Calculated properties

Task: estimate the LAK result for MgAl$_{2}$Te$_{4}$ (magnesium aluminum telluride) in I$\bar{4}$ (remark: doubtful: it includes the strain energy of another functional's geometry).
Answer: heat of formation -0.64 eV atom⁻¹

Q: What does hybrid DFT (HSE06) give for PbSiTe$_{3}$ in P$\bar{3}$1m (remark: doubtful: it includes the strain energy of another functional's geometry)?
A: The heat of formation is -0.18 eV atom⁻¹.

Q: What does vdW-DF-C09 give for AuPdSn intermetallic in P4/nmm?
A: The heat of formation is -0.27 eV atom⁻¹.

Task: estimate the optPBE-vdW result for InAl5Sb6 in C222.
Answer: heat of formation -0.21 eV atom⁻¹

Q: What does PET-MAD-S 1.6 (machine-learned potential) give for Ru$_{2}$LaGeP in I4mm?
A: The heat of formation is -0.98 eV atom⁻¹.

Q: What does hybrid DFT (HSE06) give for Pb4Sn2SeSTe4 in C2?
A: The heat of formation is -0.41 eV atom⁻¹.

Task: estimate the hybrid DFT (HSE06) result for CaZrIr$_{2}$Al intermetallic in I$\bar{4}$m2.
Answer: heat of formation -0.81 eV atom⁻¹

Task: estimate the DFT (r2SCAN) result for PbPO$_{2}$Br in I4mm.
Answer: heat of formation -0.98 eV atom⁻¹

Q: What does DFT (PBEsol) give for ordered Ge$_{0.375}$Si$_{0.625}$ in P$\bar{4}$3m?
A: The heat of formation is 0.01 eV atom⁻¹.

Task: estimate the PET-OMat-S (machine-learned potential) result for TiGeSi in C2/c.
Answer: heat of formation -0.47 eV atom⁻¹

Q: What does SOGGA give for Sc$_{2}$SeP in R$\bar{3}$m?
A: The heat of formation is -1.68 eV atom⁻¹.

Task: estimate the DFT (PBEsol) result for Pb2Sb2O4IBr in Pm.
Answer: heat of formation -1.22 eV atom⁻¹